With HISS, we obtain for the P-on-Si substitutional center near the interface of SiO<sub>2</sub> with the polar basal planes of 4H-SiC (2.3 Å into the amorphous SiO2 from interface 2, the C face, (000-1), of 4H-SiC against SiO2, at a site bonded to 1 C + 3 O) (remark: one site in one model; a metastable level in HSE06; the same calculation in HSE06 missed its lab check) a defect level (0/-1) above E<sub>V</sub> of 4H-SiC of 2.67 eV.